Compound, Case, Functional, Remark, Result
*MoOCl4 + *H → *MoOCl3 + *HCl on Mo(321), -, r2SCAN+rVV10//rev-vdW-DF2, this method puts whole depositions too far uphill, energy of reaction with all species adsorbed separately 1.22 eV
the reaction SiH2F* → SiHF* + H* on Si-terminated MnP-type RhSi(011) (axes b < a < c), -, rev-vdW-DF2, not checked against measurements, energy of reaction with all species adsorbed separately -0.17 eV
Ru(0001) with its terrace covered by 1.0 Cl per nm², "etch step *RuO3 + *Cl → RuO3Cl(g) (the Ru is an adatom, and takes Cl from the terrace), 1.01 nm² cell", r2SCAN+rVV10, not checked against measurements; a structure isn't fully relaxed, reaction energy with the products still adsorbed 0.63 eV
reaction cyclo[CH2CHCHCHCHCH]* → C6H6* + H* on Si-terminated hexagonal MoSi2(10-11), -, r2SCAN+rVV10//rev-vdW-DF2, not checked against measurements, energy of reaction with all species adsorbed separately -0.26 eV
Cu(111) with 1.1 Br per nm² on its terrace, "etch step *CuBr + *Br → CuBr2(g) (the Cu is an adatom, and takes Br from the terrace), 0.88 nm² cell", RPBE//r2SCAN+rVV10, not checked against measurements, reaction energy with the products still adsorbed -0.14 eV
AlN(0001) slab in which three of every four top aluminum atoms carry NH2 and the fourth carries NH3, "reaction N-H* + HfCpCl3 → N-Hf(C5H5)Cl2* + HCl (HfCpCl3 = trichloro(cyclopentadienyl)hafnium), 1.00 nm² cell", ωB97M-V//r2SCAN+rVV10, not checked against measurements; the adsorbed by-product has given its proton to another atom; the polar slab has an unscreened field, energy of the adsorbed products relative to the separated reactants -0.05 eV; energy required to desorb the gaseous product -0.10 eV
rebonded SB steps on clean Si(001)-(2×1), "reaction Si3H8(g) → SiH(SiH3)2* + H* (dissociative adsorption) at two neighbouring rebonded atoms at a step's foot (bare Si and bare Si), 4.73 nm² cell", HSE06-D3(BJ)//r2SCAN+rVV10, "not checked against measurements; a structure isn't fully relaxed; other bonds change too; the steps were kept buckled, though a level form with spins is lower in some methods", "reaction energy with the separated reactants as the zero of energy, to the product -3.09 eV"
reaction TiCpCl3* → TiCpCl2* + Cl* on Si-terminated C54-TiSi2(111), -, RPBE//rev-vdW-DF2, this method puts whole depositions too far uphill, energy of reaction with all species adsorbed separately 0.21 eV
W(110) with 0.9 Br per nm² on its terrace, "etch step *WBr2 + *Br → WBr3(g) (the W is an adatom, and takes Br from the terrace), 1.13 nm² cell", r2SCAN+rVV10, not checked against measurements, reaction energy with the products still adsorbed 1.16 eV
CH2CHCH* dissociation to CHCHCH* + H* at the (211) surface of rhodium, -, RPBE//rev-vdW-DF2, not checked against measurements, energy of reaction with all species adsorbed separately -0.09 eV
bare TiN(100), "reaction [C4H9S]* + ZrCl4 → Cl* + [C4H9S]ZrCl3* at a full inhibitor layer of butanethiol (bound by BuSH → C4H9S* + ½ H2; 5.6 per nm²), less one molecule per cell,, 1.78 nm² cell", optB88-vdW//r2SCAN+rVV10, not checked against measurements; in the adsorbed product the ligand only bridges to the surface; other bonds change too; the reference layer relaxed to a lower form, energy of the adsorbed products relative to the separated reactants -1.03 eV
otherwise H-covered 4H-SiC(000-1) with bilayer steps, "reaction BH3(g) → BH2* + H* (dissociative adsorption) at two neighbouring atoms of a step's edge (bare Si and bare Si), 2.62 nm² cell", ωB97M-V//r2SCAN+rVV10, not checked against measurements; a structure isn't fully relaxed; its electronic state is in doubt, "reaction energy with the separated reactants as the zero of energy, to the product -2.87 eV"
"methylated amorphous SiO2 (a model of SiOCH), with 2.8 Si-CH3 and 1.4 OH per nm², carrying the product of O-H* + Ru(EtCp)2 → O-Ru(EtCp)* + EtCpH", "reaction Ru(EtCp)* + H2 → RuH* + EtCpH, 1.45 nm² cell", ωB97M-V//r2SCAN+rVV10, not checked against measurements; one patch of a glass that a learned potential made; the precursor's own reaction is doubtful; the slab may have a lower form, "energy of the adsorbed products relative to the separated reactants 1.48 eV; reaction energy between isolated reactants and isolated products 3.08 eV; ΔEr for non-interacting reactants going to non-interacting products, with the surface annealed 2.91 eV; energy required to desorb the gaseous product 1.60 eV"
*CH2C + *O → *CHC + *OH on Ir(211), -, optB88-vdW//rev-vdW-DF2, not checked against measurements, energy of reaction with all species adsorbed separately -0.22 eV
a-Al2O3 with a surface OH coverage of 7.2 per nm², "reaction OH* + phenol → OPh* + H2O, 1.11 nm² cell", HSE06-D3(BJ)//r2SCAN+rVV10, not checked against measurements; one patch of a glass that a learned potential made; the slab has a lower form, energy of the adsorbed products relative to the separated reactants -0.76 eV
the reaction SiHF3* → SiF3* + H* on Si-terminated PtSi(011) (axes b < a < c), -, rev-vdW-DF2, not checked against measurements, energy of reaction with all species adsorbed separately -1.18 eV